First-principles data

Task: estimate the WC result for cubic GeC7 [P-43m, No. 215] (remark: doubtful: it includes the strain energy of another functional's geometry).
Answer: mixing energy relative to C and Ge in the Fd-3m structure 703.3 meV per atom